First-principles data

Within r²SCAN+rVV10, anatase-type TiO2 ((101)-oriented film under +0.5% biaxial strain, space group C2/m) (remark: not checked against measurements) is found to have a share of O in the valence band edge of 0.97 and a share of Ti in the conduction band edge of 0.98.